Simulation summary

We ran PBEsol on the Pd2AgSn2(10-10) surface [P-3m1, #164] (film thickness 7.8 Å) and found that its surface energy γ is 1.3 J m-2. We ran r2SCAN on the TeSe(010) surface [P212121, #19] (film thickness 16.4 Å) (remark: doubtful: it includes the strain energy of another functional's geometry) and found that its surface energy γ is 0.1 J m-2. We ran PBEsol on the point defect Se_S^{0} in FeSeS [P213, #198] (pure-element reservoirs, 24-atom supercell) and found that its defect formation energy is 0.6 eV. We ran MACE-MPA-0 (machine-learned potential) on the point defect Ni_Ga in NaCl-type GaTe (1 in every 16 substituted) and found that its energy of substitution is 0.7 eV. We ran rVV10 on InRhF6 [C2/m, #12] and found that its min. optical phonon freq. at Γ (imag. as negative) is 91.07 cm-1. We ran PET-OMAD-S (machine-learned potential) on the La5RuSe4(110) surface [I4/m, #87] (film thickness 13.4 Å) and found that its surface energy γ is 0.6 J m-2. When ordered In0.2Ga0.8P0.6As0.4 [Imm2, #44] is calculated with r2SCAN, the formation energy is -0.5 eV per atom. We ran PET-MAD-S 1.6 (machine-learned potential) on Ga2Al10As7PSb4 [Cm] and found that its polycrystalline longitudinal sound velocity is 5.180 km s⁻¹, its polycrystalline transverse sound velocity is 2.937 km s⁻¹ and its Debye temperature ΘD from the average sound velocity is 333.3 K. When the point defect V_Ti^{0} in ordered Hf0.2Ti0.8C [I4/m, #87] (pure-element reservoirs, 40-atom supercell) is calculated with HSE06 (remark: doubtful: it includes the strain energy of another functional's geometry), the defect formation energy is 10.1 eV. When a 2D sheet of In3Ga3STe5 [Cm, #8] (2-layer slab) is calculated with r2SCAN+D3(BJ), the cleavage energy Ecl is 0.3 J m-2. We ran HISS+SOC on the point defect B_i^{0} in Ca2Rh3As [R-3m, #166] (calculated in a cell of 24 atoms) and found that its density of states N(E) averaged over approximately EF ± 0.4 eV is 0.313 states/eV per atom. When Si2GeSn [R-3m] is calculated with optB88-vdW, the density of states N(E) averaged over approximately EF ± 0.4 eV is 0.060 states/eV per atom.